First-principles data

pristine C54 TiSi2(001), surface Ti atom (bonded to 8 Si, and to Br of the adsorbate; 0.1 Å above the adsorbate-free surface's top heavy atom) beside reacted HBr (split into Br (on Ti) and H (on Si and Ti)), adsorbate coverage of 0.64 per nm²; RPBE ΔSCF on r2SCAN+rVV10 geometries (remark: its lab check passed, but had no case like this; the thin slab distorts; the surface is metastable, as it has a lower form; other products may be lower); core-level Ti 2p3/2 binding-energy shift (relative to the substrate's own line): 0.80 eV
clean TiN(100), surface Ti atom (bonded to 5 N, and to N of the adsorbate; 0.1 Å below the adsorbate-free surface's top heavy atom) beside intact adsorbed HNMe2, adsorbate coverage of 0.86 per nm²; r2SCAN ΔSCF on r2SCAN+rVV10 geometries (remark: its lab check passed, but had no case like this); core-level Ti 2p3/2 binding-energy shift (relative to the substrate's own line): 0.17 eV; initial-state part of the Ti 2p3/2 shift (relative to the substrate's own line): 0.26 eV; final-state (screening) part of the Ti 2p3/2 shift (relative to the substrate's own line): -0.09 eV